According to r2SCAN, As2Co5Y2 [P4/mmm, no. 123] (fixed Y2Co5P2 cell) has a density of states within about 0.2 eV of the Fermi level of 0.621 states/eV per atom, a spin polarisation near the Fermi level of -34.32 % and a largest spin moment on one atom of 1.600 μB.
According to HSE06, Ca2FeN2 [C2/m, no. 12] (remark: not the ground state; doubtful) has a calculated band gap of 0.50 eV.
At the r2SCAN level, Au2CuMg3Y3 [P-62m, no. 189] shows a density of states within about 0.2 eV of the Fermi level of 0.717 states/eV per atom.
According to RS-DDH, silver niobate [C2/m, no. 12] has a calculated band gap of 3.23 eV. When AgNbO3 (phase not stated) is measured, the band gap is 2.9 eV.